Simulation summary

| Compound | Case | Functional | Remark | Result |
|---|---|---|---|---|
| amorphous InGa3Zn2O8 with an amorphous HfO2 overlayer | O vacancy with added 2 F (charge +2; 1.5 Å into the amorphous HfO2 from the interface; nearest its centre are F at 0.9 Å, F at 1.8 Å and Hf at 1.9 Å) in a stack | PBEsol on HSE06 geometries | atoms' shifts narrowly missed their lab check; one small model of the interface; includes a wider rearrangement of the stack | Hf 4f ΔBE due to the defect (initial state, single atom, r = 3.8 Å from the defect centre) 0.30 eV; O 1s ΔBE due to the defect (initial state, single atom, r = 3.9 Å from the defect centre) 0.34 eV; O 1s ΔBE due to the defect (initial state, single atom, r = 4.3 Å from the defect centre) 0.15 eV; O 1s ΔBE due to the defect (initial state, single atom, r = 4.5 Å from the defect centre) 0.06 eV; Zn 2p ΔBE due to the defect (initial state, single atom, r = 4.8 Å from the defect centre) 0.05 eV; Zn 2p ΔBE due to the defect (initial state, single atom, r = 4.9 Å from the defect centre) 0.23 eV |
| Si(110)/SiO2/HfO2 stack | interstitial H (charge -1; 3.7 Å into the amorphous HfO2 from the SiO2/HfO2 interface nearest the channel's lower face; nearest its centre are H at 0.0 Å, Hf at 2.0 Å and Hf at 2.1 Å) in a stack | PBEsol on HSE06 geometries | atoms' shifts narrowly missed their lab check; one small model of the interface; includes a wider rearrangement of the stack | Hf 4f ΔBE due to the defect (initial state, single atom, r = 2.0 Å from the defect centre) 0.28 eV; Hf 4f ΔBE due to the defect (initial state, single atom, r = 2.1 Å from the defect centre) -0.29 eV; O 1s ΔBE due to the defect (initial state, single atom, r = 2.4 Å from the defect centre) -0.14 eV; O 1s ΔBE due to the defect (initial state, single atom, r = 2.5 Å from the defect centre) -0.23 eV; O 1s ΔBE due to the defect (initial state, single atom, r = 2.6 Å from the defect centre) 0.10 eV; defect-induced O 1s core-level binding energy shift (initial-state approximation, single atom at 2.7 Å from the defect centre, lower-valued of 2 groups there) -0.16 eV |